Calculations on Pd7Se2(010) surface (space group P2_1/c, No. 14) (10.7 Å film) with DFT-PBEsol yield a work function φ of 4.86 eV.